DFT results

We ran DFT (r2SCAN) on Zr4ScB6C2 in R-3m, #166 and found that its net moment is 0.00 μB/atom.
When Sc4Nd3CaTe8 in R3m, #160 is calculated with DFT (r2SCAN) (remark: 4f moments left out), the net moment is 0.00 μB/atom.
We ran phonons alone in PBEsol, at 300 K on Zn4PdNi3 in I4/mmm, #139 and found that its mean free path of electrons at 300 K is 26.8 nm.
When ZnMg2SbAs in P3m1, #156 (temperature: 300) is calculated with DFT (r2SCAN), the lattice thermal conductivity in its best direction at 300 K by the Boltzmann equation in r2SCAN is 1.41 W/(m K), the mean lattice thermal conductivity with one isotope of each element at 300 K by the Boltzmann equation in r2SCAN is 1.33 W/(m K), the share of the heat-carrying phonons' scattering that is by four-phonon collisions at 300 K by the Boltzmann equation in r2SCAN is 11.2 %, the free path beyond which half of the heat is carried at 300 K by the Boltzmann equation in r2SCAN is 6.4 nm, the lattice thermal conductivity along a at 300 K by the Boltzmann equation in r2SCAN is 1.41 W/(m K) and the lattice thermal conductivity along b at 300 K by the Boltzmann equation in r2SCAN is 1.41 W/(m K).
When Ge2N2Te in Cmc2_1, #36 is calculated with DFT (r2SCAN), the density is 5.41 g/cm³, the energy above competing phases is 131 meV/atom and the cohesive energy is 3.92 eV/atom.
We ran r2SCAN+rVV10 on CsYCoS3 in Cmcm and found that its largest atomic moment is 2.27 μB, its magnetisation is 0.00 T and its lead of parallel spins over the best other order is -45 meV per magnetic atom.
When YBaLiSe3 in Cmcm, #63 is calculated with hybrid DFT (HSE06), the calculated least direct gap is 2.48 eV.
We ran r2SCAN+rVV10 on chalcopyrite BeGeN2 and found that its shear modulus is 156 GPa and its Young's modulus is 375 GPa.
When KNaCu6S4 in P-3m1 is calculated with an optimally tuned hybrid (PBE-based), the tuned share of exact exchange at short range is 28.1 % and the spread of the Wannier function that it's tuned on is 0.68 Å².
When ZrSc2N3 in Immm, #71 (spin-orbit: if heavy) is calculated with DFT (r2SCAN), the phonon-limited resistivity at 300 K along the best direction in r2SCAN, with any correction for spin-orbit coupling is 10.44 μΩ cm, the ratio of the highest to the lowest resistivity by direction in r2SCAN, with any correction for spin-orbit coupling is 1.13, the phonon-limited resistivity at 77 K by Ziman's formula is 0.42 μΩ cm, the rise of the phonon-limited resistivity with temperature at 300 K in r2SCAN, with any correction for spin-orbit coupling is 0.514 % per K, the Drude lifetime of the electrons at 300 K in r2SCAN, with any correction for spin-orbit coupling is 13.8 fs and the plasma energy in r2SCAN, with any correction for spin-orbit coupling is 5.62 eV.
When KZn2ScO4 in R-3m is calculated with DFT (r2SCAN), the net moment is 0.00 μB/atom.
We ran hybrid DFT (HSE06) on 2H-YCuO2 in P63/mmc (temperature: 300) and found that its lattice thermal conductivity in its best direction at 300 K by the Boltzmann equation in HSE06 is 37.62 W/(m K), its mean lattice thermal conductivity with one isotope of each element at 300 K by the Boltzmann equation in HSE06 is 28.59 W/(m K), its share of the heat-carrying phonons' scattering that is by four-phonon collisions at 300 K by the Boltzmann equation in HSE06 is 8.1 %, its free path beyond which half of the heat is carried at 300 K by the Boltzmann equation in HSE06 is 237.6 nm, its lattice thermal conductivity along a at 300 K by the Boltzmann equation in HSE06 is 23.32 W/(m K) and its lattice thermal conductivity along b at 300 K by the Boltzmann equation in HSE06 is 23.32 W/(m K).
When BiSn5Rh6(021) surface in P2_1/m, #11 is calculated with DFT (r2SCAN), the work function is 4.40 eV.
We ran r2SCAN0, of the electrons alone, at long wavelengths on ZrHf2O6 in C2/m, #12 and found that its refractive index is 1.872 and its birefringence is 0.065.
When V2TaO6 in P4_2/mnm, #136 is calculated with r2SCAN+U, the volume is 10.6 Å³/atom.
When MnSi2CN2 in P63mc is calculated with DFT (r2SCAN), the density is 3.95 g/cm³ and the cohesive energy is 5.71 eV/atom.
We ran DFT (r2SCAN) on Mo2CrScBa4O12 in R-3m, #166 and found that its shear modulus is 97 GPa and its Young's modulus is 243 GPa.
We ran ensemble Monte Carlo (on r2SCAN's valleys corrected by HSE06) on AlInMgS4 in Imma, #74 (bands: hse06, direction: fastest, kelvin: 300, field: 100, length: 50) and found that its mean velocity of electrons over their first 50 nm at 100 kV/cm is 1.28 10⁷ cm/s and its electron mobility along the field by Monte Carlo is 240 cm²/(V s).
When In4S3 in C2/m (temperature: 300) is calculated with DFT (r2SCAN), the lattice thermal conductivity along c at 300 K by the Boltzmann equation in r2SCAN is 0.39 W/(m K).
We ran DFT (r2SCAN) on InCdHgCuTe4 in I-4, #82 (temperature: 300) and found that its lattice thermal conductivity in its best direction at 300 K by the Boltzmann equation in r2SCAN is 1.99 W/(m K), its mean lattice thermal conductivity with one isotope of each element at 300 K by the Boltzmann equation in r2SCAN is 1.87 W/(m K), its share of the heat-carrying phonons' scattering that is by four-phonon collisions at 300 K by the Boltzmann equation in r2SCAN is 21.4 %, its free path beyond which half of the heat is carried at 300 K by the Boltzmann equation in r2SCAN is 78.6 nm, its lattice thermal conductivity along a at 300 K by the Boltzmann equation in r2SCAN is 1.99 W/(m K) and its lattice thermal conductivity along b at 300 K by the Boltzmann equation in r2SCAN is 1.99 W/(m K).
When MoIn6O12 in R-3, #148 is calculated with DFT (r2SCAN), the density is 6.94 g/cm³, the energy above competing phases is 32 meV/atom and the cohesive energy is 4.72 eV/atom.
When Nb2Cd2O7 in Fd-3m, #227 is calculated with hybrid DFT (HSE06), the electronic permittivity is 5.24, the lowest optical vibration at Γ is -122 cm⁻¹ and the highest vibration at Γ, with the longitudinal shift is 906 cm⁻¹.
When Sc2PbTe4(001) surface in Pnma, #62 is calculated with DFT (r2SCAN), the surface energy is 0.43 J/m2.
When Ca4BaGe2N6 in C2/m, #12 is calculated with hybrid DFT (HSE06), the calculated least direct gap is 3.26 eV.